First-principles data

Ga7BN8 (Cm), neutral gallium vacancy defect (Vac_Ga), site 4b at 0.34 0.24 0.17, Ga-rich
functional: r2SCAN
formation energy: 5.84 eV

CaSc2O4 (Pnma), neutral Ca vacancy, Ca-rich
functional: r2SCAN
formation energy: 8.82 eV

AlNiHf (P-62m), neutral aluminum vacancy defect (Vac_Al), Al-rich
functional: r2SCAN
remark: ends as Ni on Al's site beside a vacancy of Ni
formation energy: 2.32 eV

InHg2AgTe4 (I-42m), neutral indium vacancy defect (Vac_In), In-rich
functional: r2SCAN+rVV10
formation energy: 2.25 eV

GdTlSe2 (R-3m), neutral selenium vacancy defect (Vac_Se), Se-rich
functional: r2SCAN+rVV10
formation energy: 4.40 eV

Pd3S (Cmcm), neutral S vacancy, S-rich
functional: r2SCAN
formation energy: 3.12 eV

ZrCu2Te3 (C2/m), neutral tellurium vacancy defect (Vac_Te), site 4i at 0.42 0 0.64, Te-rich
functional: r2SCAN+rVV10
formation energy: 2.85 eV

yavapaiite-type BaGeP2O8, neutral barium vacancy defect (Vac_Ba), Ba-rich
functional: r2SCAN
formation energy: 12.20 eV